Calculated properties

Crystal & Functional & Remark & Result \\
\hline
glassy Ta-Al-Bi-Ti-O (cation ratio Ta:Al:Bi:Ti = 58:28:8:6) & r2SCAN+rVV10 & a learned potential made the glass & density 6.645 g/cm³; Young's modulus 102 GPa; mean coordination of the cations 5.39; mean bond length 1.956 Å; formation energy -2.98 eV/atom \\
amorphous In88Si6Sn6 oxide & r2SCAN+rVV10 & a learned potential made the glass & density 6.590 g/cm³; Young's modulus 104 GPa; mean coordination of the cations 5.55; mean bond length 2.133 Å; formation energy -1.86 eV/atom \\
non-crystalline iron-tantalum-boron (65 at.% Fe, 16 at.% Ta and 19 at.% B) & DFT (r2SCAN) & a learned potential made the glass & density 9.651 g/cm³; mean coordination 12.1; mean bond length 2.551 Å; formation energy 0.0124 eV/atom \\
amorphous Hf40Si31Al29 oxynitride with 21% N & r2SCAN+rVV10 & a learned potential made the glass & density 5.921 g/cm³; Young's modulus 146 GPa; mean coordination of the cations 4.96; mean bond length 1.933 Å; formation energy -2.88 eV/atom \\
amorphous Si83Zr9Al8 oxide & r2SCAN+rVV10 & a learned potential made the glass & density 2.382 g/cm³; Young's modulus 63.1 GPa; mean coordination of the cations 4.11; mean bond length 1.674 Å; formation energy -3.02 eV/atom \\
glassy Si/Lu-doped HfO₂ (8 cation % Si and 6 cation % Lu) & r2SCAN+rVV10 & a learned potential made the glass & density 8.881 g/cm³; Young's modulus 136 GPa; mean coordination of the cations 6.17; mean bond length 2.088 Å; formation energy -3.66 eV/atom \\
glassy germanium-silicon-tellurium (10 at.% Ge, 37 at.% Si and 53 at.% Te) & r2SCAN+rVV10 & a learned potential made the glass & density 4.357 g/cm³; Young's modulus 24.8 GPa; mean coordination 2.94; mean bond length 2.533 Å; formation energy 0.0507 eV/atom \\
non-crystalline cobalt-silicon-boron (80 at.% Co, 8 at.% Si and 12 at.% B) & DFT (r2SCAN) & a learned potential made the glass & density 8.189 g/cm³; mean coordination 12.2; mean bond length 2.439 Å; formation energy 0.00690 eV/atom \\
glassy Sn-Ge-In-Zn-O (cation ratio Sn:Ge:In:Zn = 48:20:16:16) & r2SCAN+rVV10 & a learned potential made the glass & density 6.168 g/cm³; Young's modulus 121 GPa; mean coordination of the cations 5.47; mean bond length 2.033 Å; formation energy -1.74 eV/atom \\
amorphous Ta59La26Hf15 oxide & r2SCAN+rVV10 & a learned potential made the glass & density 7.413 g/cm³; Young's modulus 82.3 GPa; mean coordination of the cations 6.16; mean bond length 2.156 Å; formation energy -3.33 eV/atom \\
glassy In-Zn-Mg-O (cation ratio In:Zn:Mg = 56:36:8) & r2SCAN+rVV10 & a learned potential made the glass & density 6.231 g/cm³; Young's modulus 106 GPa; mean coordination of the cations 4.96; mean bond length 2.092 Å; formation energy -1.77 eV/atom \\
amorphous As19Se76S5 & r2SCAN+rVV10 & a learned potential made the glass & density 4.192 g/cm³; Young's modulus 12.6 GPa; mean coordination 2.19; mean bond length 2.380 Å; formation energy 0.0347 eV/atom \\
non-crystalline iron-boron (77 at.% Fe and 23 at.% B) & DFT (r2SCAN) & a learned potential made the glass & density 7.304 g/cm³; mean coordination 12.2; mean bond length 2.452 Å; formation energy 0.0160 eV/atom \\
glassy Zr-Ta-Hf-O (cation ratio Zr:Ta:Hf = 50:36:14) & r2SCAN+rVV10 & a learned potential made the glass & density 6.946 g/cm³; Young's modulus 117 GPa; mean coordination of the cations 6.22; mean bond length 2.074 Å; formation energy -3.42 eV/atom \\
glassy Al-Hf-Mg-O (cation ratio Al:Hf:Mg = 66:25:9) & r2SCAN+rVV10 & a learned potential made the glass & density 5.109 g/cm³; Young's modulus 148 GPa; mean coordination of the cations 5.03; mean bond length 1.917 Å; formation energy -3.33 eV/atom \\
glassy germanium-selenium-sulfur (49 at.% Ge, 30 at.% Se and 21 at.% S) & r2SCAN+rVV10 & a learned potential made the glass & density 4.336 g/cm³; Young's modulus 32.6 GPa; mean coordination 2.96; mean bond length 2.439 Å; formation energy -0.146 eV/atom \\
glassy Hf-La-Zr-Si-O (cation ratio Hf:La:Zr:Si = 53:25:12:10) & r2SCAN+rVV10 & a learned potential made the glass & density 7.514 g/cm³; Young's modulus 121 GPa; mean coordination of the cations 6.41; mean bond length 2.200 Å; formation energy -3.68 eV/atom \\
glassy IGTO (Sn:Ga:In = 73:20:7) & r2SCAN+rVV10 & a learned potential made the glass & density 6.502 g/cm³; Young's modulus 135 GPa; mean coordination of the cations 5.70; mean bond length 2.052 Å; formation energy -1.79 eV/atom \\
glassy Si-Al-Ca-O (cation ratio Si:Al:Ca = 59:31:10) & r2SCAN+rVV10 & a learned potential made the glass & density 2.440 g/cm³; Young's modulus 70.3 GPa; mean coordination of the cations 4.24; mean bond length 1.780 Å; formation energy -3.07 eV/atom \\
amorphous Ti59La36Ta5 oxide & r2SCAN+rVV10 & a learned potential made the glass & density 5.175 g/cm³; Young's modulus 103 GPa; mean coordination of the cations 6.35; mean bond length 2.210 Å; formation energy -3.52 eV/atom \\
amorphous Co80Zr13Fe7 & DFT (r2SCAN) & a learned potential made the glass & density 8.414 g/cm³; mean coordination 12.6; mean bond length 2.604 Å; formation energy -0.00957 eV/atom \\
glassy germanium-tellurium-selenium (21 at.% Ge, 74 at.% Te and 5 at.% Se) & r2SCAN+rVV10 & a learned potential made the glass & density 5.390 g/cm³; Young's modulus 19.0 GPa; mean coordination 2.56; mean bond length 2.698 Å; formation energy 0.0603 eV/atom \\
glassy Hf-Si-Y-O (cation ratio Hf:Si:Y = 59:23:18) & r2SCAN+rVV10 & a learned potential made the glass & density 7.059 g/cm³; Young's modulus 126 GPa; mean coordination of the cations 5.86; mean bond length 2.073 Å; formation energy -3.56 eV/atom \\
amorphous Ag19Se81 & r2SCAN+rVV10 & a learned potential made the glass & density 5.335 g/cm³; Young's modulus 22.3 GPa; mean coordination 3.06; mean bond length 2.553 Å; formation energy 0.0677 eV/atom \\
glassy Ca-Al-Si-O (cation ratio Ca:Al:Si = 50:28:22) & r2SCAN+rVV10 & a learned potential made the glass & density 2.907 g/cm³; Young's modulus 83.0 GPa; mean coordination of the cations 5.01; mean bond length 2.112 Å; formation energy -3.26 eV/atom \\
amorphous Fe69Si20P11 & DFT (r2SCAN) & a learned potential made the glass & density 6.722 g/cm³; mean coordination 12.0; mean bond length 2.555 Å; formation energy -0.135 eV/atom \\
glassy Si₂₀.₇B₁₀Zr₅O₅₉.₈N₄.₅ & r2SCAN+rVV10 & a learned potential made the glass & density 2.662 g/cm³; Young's modulus 66.6 GPa; mean coordination of the cations 3.93; mean bond length 1.658 Å; formation energy -2.79 eV/atom \\
glassy Si₂₈.₄B₈.₃Mg₅O₂₆.₂N₃₂ & r2SCAN+rVV10 & a learned potential made the glass & density 2.620 g/cm³; Young's modulus 144 GPa; mean coordination of the cations 3.83; mean bond length 1.713 Å; formation energy -1.79 eV/atom \\
amorphous Si35Ge34Te31 & r2SCAN+rVV10 & a learned potential made the glass & density 4.508 g/cm³; Young's modulus 50.0 GPa; mean coordination 3.38; mean bond length 2.495 Å; formation energy 0.115 eV/atom \\
amorphous Hf59Ti31Si10 oxide & r2SCAN+rVV10 & a learned potential made the glass & density 7.066 g/cm³; Young's modulus 129 GPa; mean coordination of the cations 5.95; mean bond length 2.027 Å; formation energy -3.51 eV/atom \\
amorphous Sb56Te44 & r2SCAN+rVV10 & a learned potential made the glass & density 5.978 g/cm³; Young's modulus 23.4 GPa; mean coordination 2.78; mean bond length 2.902 Å; formation energy 0.0426 eV/atom \\
amorphous Si80B20 oxide & r2SCAN+rVV10 & a learned potential made the glass & density 2.117 g/cm³; Young's modulus 52.4 GPa; mean coordination of the cations 3.80; mean bond length 1.579 Å; formation energy -2.88 eV/atom \\